CaMg3Zn8 in Cm, neutral Mg vacancy (next to 4 Mg and 12 Zn), 36-atom cell by HSE06 => DOS within ~0.4 eV of E$_F$ 0.266 states/eV per atom
Al$_8$FeMn$_7$ in Fd-3m, widely separated impurity pair by SOGGA11 => DOS within ~0.4 eV of E$_F$ 0.980 states/eV per atom, spin polarization P close to the Fermi level -65.24 %, total magnetic moment per cell 25.96 μB, largest local spin magnetic moment μ$_{spin}$ 2.142 μB
InIr$_2$Sc in Fm-3m by TM => DOS within ~0.4 eV of E$_F$ 0.320 states/eV per atom
Mo$_3$TiSe$_7$Te in P1, neutral interstitial oxygen (O$_{\mathrm{i}}$), 24-atom supercell by HSE06 (remark: doubtful: the average over energy may be far from the value at the Fermi level itself, and can even change the other way) => DOS within ~0.4 eV of E$_F$ 0.069 states/eV per atom
Al$_4$CoRu$_3$ in P4/mmm, nickel on the cobalt site (Ni$_{\mathrm{Co}}$), 1/4 substitution by LDA => DOS within ~0.4 eV of E$_F$ 0.686 states/eV per atom
Pd$_2$Te$_3$ in C2/m by PBEsol => DOS within ~0.4 eV of E$_F$ 0.429 states/eV per atom
AlCo$_5$NbTi in P4/mmm, zirconium on the titanium site (Zr$_{\mathrm{Ti}}$), 1/4 substitution by r²SCAN+rVV10 => DOS within ~0.4 eV of E$_F$ 0.431 states/eV per atom, spin polarization P close to the Fermi level -12.60 %, total magnetic moment per cell 4.054 μB, largest local spin magnetic moment μ$_{spin}$ 1.213 μB
TiTaNb2Co12 in R3m by SG4 => DOS within ~0.4 eV of E$_F$ 1.188 states/eV per atom